According to ωB97X-D3(BJ), the transition state of the gas-phase ligand exchange GaF3 + Si(CH3)3(N(CH3)2) → Ga(N(CH3)2)F2 + SiF(CH3)3 (on the S = 0 spin surface) has a r(Ga–F) for the bond being broken of 1.93 Å, a Mayer bond order (MBO) of the Ga–F bond being broken of 0.48, a r(Si–N) for the bond being broken of 2.22 Å, a Mayer bond order (MBO) of the Si–N bond being broken of 0.47, a Ga···N separation in the nascent bond of 1.90 Å and a Mayer bond order of the developing gallium–nitrogen bond of 0.80.
According to ωB97X-D3(BJ), the transition structure for formation of Ti(CH3)F3 and Ga(CH3)2F via gas-phase ligand exchange of TiF4 with Ga(CH3)3 (step 1 of 2 on the singlet surface) has a Ga–F separation for the bond created by the reaction of 1.97 Å and a Mayer bond order of the new Ga–F bond made by the reaction of 0.38.